{"formula": "bare a-InGaZnO4", "case": "C atom (bonded to O and 2 C) of intact adsorbed hexafluoroacetylacetone (enol), surface concentration Γ = 0.86 nm⁻²", "xc": "r2SCAN ΔSCF on r2SCAN+rVV10 geometries", "remark": "its lab check passed, but had no case like this; one small patch, and a learned potential made the glass; at best metastable, as a reacted form is lower; a bond of the surface opens", "carbon 1s ionisation energy referred to the adsorbate-free surface's vacuum level after calibration against a single measured line [eV]": 292.79}